Calculated properties

* amorphous InGaZnO_x (In/Ga/Zn molar ratio 2/1/3), Zn atom (neighbours O at 1.88, 1.91, 1.94 and 2.12 Å; nearest metal Ga at 2.88 Å; 2.39 Å from the defect) at interstitial H (charge +1; as a hydroxyl; nearest metals Zn at 2.4 Å, Zn at 2.4 Å, In at 2.7 Å, In at 2.8 Å and In at 2.8 Å): r²SCAN (remark: such values missed their lab check; a learned potential made the glass) ⁶⁷Zn C_Q -24.1 MHz, η_Q 0.86
* amorphous InGaZnO_x (In/Ga/Zn molar ratio 1/1/4), Zn atom (bonded to 4 O; 2.68 Å from the defect) at interstitial H (charge -1; as H on metal; nearest metals Zn at 1.7 Å, Zn at 1.8 Å, Zn at 2.2 Å, Zn at 2.7 Å and Zn at 2.9 Å): HSE06 on r2SCAN geometries (remark: such values missed their lab check; a learned potential made the glass; usually not the lowest form at this charge) ⁶⁷Zn C_Q 23.1 MHz
* low-density a-InGaZnO4 (ρ = 5.24 g/cm³), Zn atom (bonded to 5 O at 1.97 to 2.16 Å), sample 2, generated by quenching, no defect introduced: HSE06 on r2SCAN geometries (remark: such values missed their lab check; a learned potential made the glass; the sign means little, as η is near 1) ⁶⁷Zn C_Q 19.1 MHz
* amorphous InGaZnO_x (In/Ga/Zn molar ratio 1/3/2), Zn atom (bonded to 4 O; to 5 O without the defect; 2.04 Å from the defect) at an O vacancy (charge 0; the missing O was bonded to 1 Ga and 3 Zn; nearest metals Zn at 1.4 Å, Ga at 1.6 Å, Zn at 2.0 Å, Zn at 2.0 Å and Ga at 3.1 Å): r²SCAN (remark: such values missed their lab check; a learned potential made the glass) ⁶⁷Zn C_Q 24.5 MHz, η_Q 0.79
* amorphous InGaZnO_x (In/Ga/Zn molar ratio 3/1/2), Zn atom (bonded to 4 O at 1.92 to 2.03 Å), sample 2, generated by quenching, no defect introduced: LAK on r2SCAN geometries (remark: such values missed their lab check; a learned potential made the glass) ⁶⁷Zn C_Q -16.0 MHz
* amorphous InGaZnO_x (In/Ga/Zn molar ratio 1/3/6), Zn atom (bonded to 4 O at 1.91 to 2.03 Å), sample 1, generated by quenching, no defect introduced: r²SCAN (remark: such values missed their lab check; a learned potential made the glass) ⁶⁷Zn C_Q 18.1 MHz, η_Q 0.65
* amorphous InGaZnO_x (In/Ga/Zn molar ratio 5/1/3), Zn atom (bonded to 4 O at 1.94 to 2.00 Å), sample 3, generated by quenching, no defect introduced: r²SCAN (remark: such values missed their lab check; a learned potential made the glass) ⁶⁷Zn C_Q 12.3 MHz, η_Q 0.89
* a-InZnO (In:Zn = 1:5), Zn atom (bonded to 4 O; 3.76 Å from the defect) at an O vacancy holding two H (charge 0; as two H on metals; the missing O was bonded to 3 In; nearest metals In at 2.0 Å, In at 2.3 Å, In at 2.8 Å, Zn at 3.5 Å and Zn at 3.6 Å): r²SCAN (remark: such values missed their lab check; a learned potential made the glass) ⁶⁷Zn C_Q -20.1 MHz, η_Q 0.36
* a-InZnO (In:Zn = 1:2), Zn atom (bonded to 4 O; 3.54 Å from the defect) at an O vacancy (charge 0; the missing O was bonded to 4 In; nearest metals In at 1.7 Å, In at 1.8 Å, In at 2.5 Å, Zn at 2.9 Å and In at 2.9 Å): r²SCAN (remark: such values missed their lab check; a learned potential made the glass; includes a lasting rearrangement of the glass) ⁶⁷Zn C_Q -13.1 MHz, η_Q 0.36
* amorphous Ga-Zn oxide (Ga:Zn = 1:5), Zn atom (bonded to 4 O at 1.89 to 2.08 Å), defect-free, quenched sample 1: r²SCAN (remark: such values missed their lab check; a learned potential made the glass) ⁶⁷Zn C_Q -32.9 MHz, η_Q 0.45
* amorphous InGaZnO_x (In/Ga/Zn molar ratio 5/1/6), Zn atom (bonded to 4 O at 1.92 to 2.03 Å), sample 2, generated by quenching, no defect introduced: r²SCAN (remark: such values missed their lab check; a learned potential made the glass) ⁶⁷Zn C_Q 27.0 MHz, η_Q 0.70
* a-InZnO (In:Zn = 1:3), Zn atom (bonded to 4 O; 3.82 Å from the defect) at an O vacancy (charge 0; the missing O was bonded to 1 In and 3 Zn; nearest metals Zn at 1.7 Å, In at 1.9 Å, Zn at 1.9 Å, Zn at 2.2 Å and Zn at 3.0 Å): LAK on r2SCAN geometries (remark: such values missed their lab check; a learned potential made the glass; it may ionize in a larger cell) ⁶⁷Zn C_Q -21.2 MHz
* a-GaZnO (Ga:Zn = 1:2), Zn atom (bonded to 5 O at 2.07 to 2.39 Å), sample 1, generated by quenching, no defect introduced: r²SCAN (remark: such values missed their lab check; a learned potential made the glass) ⁶⁷Zn C_Q 19.8 MHz, η_Q 0.08
* a-InZnO (In:Zn = 2:1), Zn atom (bonded to 4 O; 2.22 Å from the defect) at an O vacancy (charge 0; the missing O was bonded to 2 In and 2 Zn; nearest metals In at 1.7 Å, Zn at 2.2 Å, In at 2.4 Å, Zn at 2.6 Å and Zn at 3.3 Å): LAK on r2SCAN geometries (remark: such values missed their lab check; a learned potential made the glass) ⁶⁷Zn C_Q 17.4 MHz
* amorphous In-Ga-Zn oxide (In:Ga:Zn = 2:1:1), Zn atom (neighbours O at 1.96, 2.00, 2.07 and 2.16 Å; H at 1.72 Å; nearest metal Zn at 2.81 Å; 1.72 Å from the defect) at interstitial H (charge -1; as H on metal; nearest metals Zn at 1.7 Å, Zn at 1.8 Å, In at 2.1 Å, In at 3.1 Å and In at 3.3 Å): LAK on r2SCAN geometries (remark: such values missed their lab check; a learned potential made the glass; usually not the lowest form at this charge) ⁶⁷Zn C_Q 17.5 MHz, η_Q 0.58
* amorphous InGaZnO_x (In/Ga/Zn molar ratio 3/1/1), Zn atom (bonded to 3 O; to 4 O without the defect; 2.67 Å from the defect) at an O vacancy holding two H (charge +2; as one H on metal and a hydroxyl; the missing O was bonded to 2 In and 2 Zn; nearest metals In at 2.0 Å, Zn at 2.2 Å, In at 2.4 Å, Zn at 2.7 Å and Zn at 3.1 Å): HSE06 on r2SCAN geometries (remark: such values missed their lab check; a learned potential made the glass) ⁶⁷Zn C_Q 51.5 MHz